First-principles data

bixbyite Y$_2$O$_3$ (Ia-3), interstitial ruthenium diffusion, +2 charge state / HSE (remark: At the highest saddle the closed shell isn't the lowest electronic state; If the spin changes on the way, to 2 unpaired electrons, the barrier in r2SCAN could be as low as 3.00 eV; If the spin changes on the way, to 2 unpaired electrons, the barrier in HSE06 could be as low as 3.08 eV; If the spin changes on the way, to 4 unpaired electrons, the barrier in r2SCAN in the smaller cell could be as low as 3.35 eV) / 3D migration barrier: 3.88 eV
Bi$_{10}$O$_{12}$(SeO$_4$)$_3$ (C2), V$_{Bi}$, 4c site (0.24, 0.5, 0.82) / r²SCAN with HSE06 band edges / (+/3−) level relative to the valence band maximum: 1.59 eV / (+/3−) level's depth below the conduction band minimum: 2.32 eV
Ag2Al2TeS3 (C2), S vacancy, site 4c at 0.25 0.29 0.7 / r²SCAN with HSE06 band edges / number of singly occupied orbitals in the +2 charge state: 0.00 / number of singly occupied orbitals in the 0 charge state: 0.00 / number of singly occupied orbitals in the -1 charge state: 1
CaZrGeO$_5$ (P-1), Nb$_{Zr}$, site 1a: 0 0 0 / DD-RSH-CAM / (+/0) level relative to the valence band maximum: 4.70 eV / (+/0) level's depth below the conduction band minimum: 2.62 eV / (2−/3−) level relative to the valence band maximum: 6.96 eV / (2−/3−) level's depth below the conduction band minimum: 0.37 eV
Cd2P6O17 (P21/c), interstitial Cd / r²SCAN with HSE06 band edges (remark: further charges may be stable; By its imaginary polar vibration the perfect crystal would distort at 0 K, and these numbers are for the undistorted form) / (2+/0) level relative to the valence band maximum: 4.04 eV / (2+/0) level's depth below the conduction band minimum: 2.40 eV
(001)-oriented Sr$_3$Ga$_2$P$_4$ surface (C2/c), outermost layer a half-occupied layer of Sr, subsurface GaP / r²SCAN / mean E$_{surf}$: 0.66 J m⁻² / filled surface-state level above E$_v$: 0.21 eV / mean surface stress (f$_{xx}$ + f$_{yy}$)/2 (tension positive): 0.2 N/m
Li$_4$Ca(BO$_3$)$_2$ (Pnnm), Li$_{Ca}$ / r²SCAN with HSE06 band edges (remark: further charges may be stable) / (0/−) level relative to the valence band maximum: 1.85 eV / (0/−) level's depth below the conduction band minimum: 4.83 eV
(110)-oriented Heusler Ni$_2$ZrGa surface (Fm-3m), outermost layer Ni$_2$ZrGa, subsurface Ni$_2$ZrGa / r²SCAN / azimuthally averaged tensile surface stress: 4.1 N/m